ωB97M-V/SMD//B3LYP-D4 gives the nucleophilic cleavage by F⁻ of the Si–N bond in the SiF3-NH2 cluster model of Si3N4 in aqueous media (1 M etchant, 3 more waters treated explicitly, associative channel) (remark: this method missed its lab check; the change with temperature is unreliable; ωB97M-V's Si-N barriers are far below those from measured etch rates) a Δ‡G at 80 °C (greatest increase from the reactants or any preceding local minimum) of 39.2 kJ/mol and a common logarithm of the transition-state theory (TST) rate per bond per second in 1 molar etchant at 80 °C of 7.1.
ωB97M-V/SMD//B3LYP-D4 gives the aqueous cleavage of the Si-Ge bond of SiH3-GeH3 (a cluster model of SiGe) by HF2⁻ with NH4⁺ (3 further explicit waters, etchant at 1 mol/L, its parts already together, associative path) (remark: this method missed its lab check; the change with temperature is unreliable; rough, as its top isn't a saddle; ωB97M-V's barriers for Ge and SiGe are far above those from measured etch rates) a Δ‡G at 80 °C (greatest increase from the reactants or any preceding local minimum) of 89.3 kJ/mol and a log10 of the pseudo-first-order Eyring rate constant per bond in s⁻¹ at 80 °C and 1 mol/L preassociated etchant of -0.3.
ωB97M-V/SMD//B3LYP-D4 gives the aqueous-phase Si–N bond cleavage of Si(SiH3)2(NH2)–NHSiH3 (Si-rich nitride cluster) by HF (1 M etchant, 3 more waters treated explicitly, associative channel) (remark: this method missed its lab check; the change with temperature is unreliable; probably overstates the barrier, as another protonated group would leave first; a lower path may exist; ωB97M-V's Si-N barriers are far below those from measured etch rates) a Δ‡G at 80 °C (greatest increase from the reactants or any preceding local minimum) of 73.1 kJ/mol and a common logarithm of the transition-state theory (TST) rate per bond per second in 1 molar etchant at 80 °C of 2.1.
ωB97M-V/SMD//B3LYP-D4 gives the bond-breaking attack of HF with H3O⁺ on the Si–Si bond of the Si model cluster Si(SiH3)2F-SiH3 in water (3 extra explicit H2O, [preassociated etchant] = 1 M, associative mechanism) (remark: this method missed its lab check; the change with temperature is unreliable) a Δ‡G at 80 °C (greatest increase from the reactants or any preceding local minimum) of 137.0 kJ/mol and a log10 of the pseudo-first-order Eyring rate constant per bond in s⁻¹ at 80 °C and 1 mol/L preassociated etchant of -7.4.
ωB97M-V/SMD//B3LYP-D4 predicts that rupture of the Si–O linkage of Si(OH)3–OSi(CH3)3 by aqueous HF accompanied by H3O⁺, as a cluster model of a silylated oxide or low-k film (3 extra explicit H2O, [preassociated etchant] = 1 M, associative mechanism) (remark: this method missed its lab check; the change with temperature is unreliable) has a Δ‡G at 80 °C (greatest increase from the reactants or any preceding local minimum) of 77.5 kJ/mol and a log10 of the pseudo-first-order Eyring rate constant per bond in s⁻¹ at 80 °C and 1 mol/L preassociated etchant of 1.4.
ωB97M-V/SMD//B3LYP-D4 gives H2F3⁻-mediated Si–N bond breaking in the Si(NH2)(OH)2-NH2 cluster model of silicon nitride in water (1 M etchant, 3 more waters treated explicitly, associative channel) (remark: this method missed its lab check; the change with temperature is unreliable; ωB97M-V's Si-N barriers are far below those from measured etch rates) a Δ‡G at 80 °C (greatest increase from the reactants or any preceding local minimum) of 34.4 kJ/mol and a common logarithm of the transition-state theory (TST) rate per bond per second in 1 molar etchant at 80 °C of 7.8.
ωB97M-V/SMD//B3LYP-D4 gives the aqueous cleavage of the Zr-N bond of Zr(OH)3-NHZr(OH)3 (a cluster model of the oxidised surface of a nitride of Zr) by H3PO4 (3 further explicit waters, etchant at 1 mol/L, a path on which the metal first binds the new group) (remark: this method missed its lab check; the change with temperature is unreliable; the metal has fewer neighbors than in many solids, so may react far more easily than its film; the metal may hold too few waters; ωB97M-V's barriers on metals are below measured ones; forms with a further bridge, which can be much lower, were left out) an effective activation Gibbs energy at 80 °C (maximum rise above the lowest preceding minimum, reactants and off-path minima included) of 63.0 kJ/mol and an effective activation Gibbs energy at 160 °C (maximum rise above the lowest preceding minimum, reactants and off-path minima included) of 63.1 kJ/mol.
ωB97M-V/SMD//B3LYP-D4 gives the aqueous cleavage of the Si-O bond of Si(C(CH3)3)(CH3)2-OSiH3 (a cluster model of a silylated oxide or low-k film) by HF with H3O⁺ (3 extra explicit H2O, [preassociated etchant] = 1 M, direct route, no adduct) (remark: this method missed its lab check; the change with temperature is unreliable) a Δ‡G at 80 °C (greatest increase from the reactants or any preceding local minimum) of 109.7 kJ/mol and a log10 of the pseudo-first-order Eyring rate constant per bond in s⁻¹ at 80 °C and 1 mol/L preassociated etchant of -3.4.
ωB97M-V/SMD//B3LYP-D4 gives the aqueous cleavage of the Si-N bond of SiF3-NHSi(OH)3 (a cluster model of silicon nitride) by acid hydrolysis with H3O⁺ (3 further explicit waters, etchant at 1 mol/L, associative path) (remark: this method missed its lab check; the change with temperature is unreliable; ωB97M-V's Si-N barriers are far below those from measured etch rates) a Δ‡G at 80 °C (greatest increase from the reactants or any preceding local minimum) of 71.3 kJ/mol, a common logarithm of the transition-state theory (TST) rate per bond per second in 1 molar etchant at 80 °C of 2.3, a Δ‡G at 160 °C (greatest increase from the reactants or any preceding local minimum) of 90.9 kJ/mol and a common logarithm of the transition-state theory (TST) rate per bond per second in 1 molar etchant at 160 °C of 2.0.
ωB97M-V/SMD//B3LYP-D4 predicts that the aqueous oxidation of the Si-Si bond of Si(OH)F-Si on an edge of a ten-atom cage cut from silicon and capped with H, as on a (100) face (a cluster model of silicon) by H2SO5 (3 further explicit waters, etchant at 1 mol/L, its parts already together, multistep oxidation) (remark: this method missed its lab check; the change with temperature is unreliable; a lower path may exist) has a Δ‡G at 80 °C (greatest increase from the reactants or any preceding local minimum) of 82.3 kJ/mol, a log10 of the pseudo-first-order Eyring rate constant per bond in s⁻¹ at 80 °C and 1 mol/L preassociated etchant of 0.7, a Δ‡G at 130 °C (greatest increase from the reactants or any preceding local minimum) of 93.2 kJ/mol and a log10 of the pseudo-first-order Eyring rate constant per bond in s⁻¹ at 130 °C and 1 mol/L preassociated etchant of 0.8.
ωB97M-V/SMD//B3LYP-D4 gives the aqueous cleavage of the Ga-O bond of Ga(OH)2(H2O)-OSi(OH)3 (a cluster model of a silicate of Ga) by HF with H3O⁺ (3 further explicit waters, etchant at 1 mol/L, its parts already together, a path on which the metal first binds the new group) (remark: this method missed its lab check; the change with temperature is unreliable; the metal has fewer neighbors than in many solids, so may react far more easily than its film; the metal may hold too few waters; ωB97M-V's barriers on metals are below measured ones; forms with a further bridge, which can be much lower, were left out) a Δ‡G at 80 °C (greatest increase from the reactants or any preceding local minimum) of 46.6 kJ/mol and a log10 of the pseudo-first-order Eyring rate constant per bond in s⁻¹ at 80 °C and 1 mol/L preassociated etchant of 6.0.
ωB97M-V/SMD//B3LYP-D4 predicts that the aqueous cleavage of the Si-O bond of SiF-O at a corner of the cage Si4O6, whose other corners bear H (a cluster model of SiO2) by water (helped by H3PO4) (1 M etchant, 3 more waters treated explicitly, associative channel) (remark: this method missed its lab check; the change with temperature is unreliable) has a Δ‡G at 80 °C (greatest increase from the reactants or any preceding local minimum) of 52.6 kJ/mol, a common logarithm of the transition-state theory (TST) rate per bond per second in 1 molar etchant at 80 °C of 5.1, a Δ‡G at 160 °C (greatest increase from the reactants or any preceding local minimum) of 70.3 kJ/mol and a common logarithm of the transition-state theory (TST) rate per bond per second in 1 molar etchant at 160 °C of 4.5.
ωB97M-V/SMD//B3LYP-D4 gives the aqueous cleavage of the Si-O bond of Si(SiH3)3-OH (a cluster model of silicon) by water (helped by H3PO4) (microsolvated by 3 additional H2O, c(etchant) = 1 mol/L, direct path without an adduct) (remark: this method missed its lab check; the change with temperature is unreliable) a Δ‡G at 80 °C (greatest increase from the reactants or any preceding local minimum) of 84.7 kJ/mol, a common logarithm of the transition-state theory (TST) rate per bond per second in 1 molar etchant at 80 °C of 0.3, a Δ‡G at 160 °C (greatest increase from the reactants or any preceding local minimum) of 101.5 kJ/mol and a common logarithm of the transition-state theory (TST) rate per bond per second in 1 molar etchant at 160 °C of 0.7.
ωB97M-V/SMD//B3LYP-D4 gives the aqueous cleavage of the Si-Si bond of SiHF-Si on an edge of a ten-atom cage cut from silicon and capped with H, as on a (100) face (a cluster model of silicon) by acid hydrolysis with H3O⁺ (1 M etchant, 3 more waters treated explicitly, associative channel) (remark: this method missed its lab check; the change with temperature is unreliable; probably too high, as the hydronium must stay beside the bond) a Δ‡G at 80 °C (greatest increase from the reactants or any preceding local minimum) of 159.4 kJ/mol, a common logarithm of the transition-state theory (TST) rate per bond per second in 1 molar etchant at 80 °C of -10.7, a Δ‡G at 160 °C (greatest increase from the reactants or any preceding local minimum) of 177.2 kJ/mol and a common logarithm of the transition-state theory (TST) rate per bond per second in 1 molar etchant at 160 °C of -8.4.
ωB97M-V/SMD//B3LYP-D4 predicts that the aqueous Ge–O cleavage reaction between F⁻ and Ge(OH)3-OSiH3 (a molecular model of the oxide of SiGe) (1 extra explicit H2O, 1 M etchant, associative mechanism) (remark: this method missed its lab check; the change with temperature is unreliable; with so few waters the barrier may be far off) has a Δ‡G at 80 °C (greatest increase from the reactants or any preceding local minimum) of 62.3 kJ/mol and a common logarithm of the transition-state theory (TST) rate per bond per second in 1 molar etchant at 80 °C of 3.6.
ωB97M-V/SMD//B3LYP-D4 predicts that the reaction of H3O⁺(aq) with the SiO2 model cluster Si(OH)F2-OSiH3 that hydrolyzes the Si–O bond (no added explicit waters, c(etchant) = 1 mol dm⁻³, via an associative pathway) (remark: this method missed its lab check; the change with temperature is unreliable; with so few waters the barrier may be far off) has a Δ‡G at 80 °C (greatest increase from the reactants or any preceding local minimum) of 101.8 kJ/mol, a common logarithm of the transition-state theory (TST) rate per bond per second in 1 molar etchant at 80 °C of -2.2, a Δ‡G at 160 °C (greatest increase from the reactants or any preceding local minimum) of 111.9 kJ/mol and a common logarithm of the transition-state theory (TST) rate per bond per second in 1 molar etchant at 160 °C of -0.5.